## W(110) with a (2×1) half-layer of O in threefold hollows, band of the rock of CH3 bonded to N (the 2nd highest in wavenumber of 3 such; one mode per cell) at the reacting site after the step SiMe3(NMe2) → SiMe3* + NMe2*, A$_{cell}$ = 1.1 nm²
rev-vdW-DF2 results
remark: such values missed their lab check in r2SCAN+rVV10; the product may have lower forms
harmonic wavenumber: 1114 cm-1

## OH-containing amorphous SiO$_{2}$ (OH/Si molar ratio 1/6, cell composition Si$_{36}$O$_{75}$H$_{6}$), reaction Si-OH + H2S → Si-SH + H2O of one molecule with one Si-OH bond, local geometry of one site picked for a low-energy final state: 1.62 Å bond from the attacked Si (4 O ligands) to the leaving O (bound to 1 H and 1 Si, 118° apart)
r2SCAN+rVV10 results
remark: not checked against measurements; the glass is a bond-switching model
energy of the molecule beside the bond before it reacts (relative to the free gas and the empty glass): -0.65 eV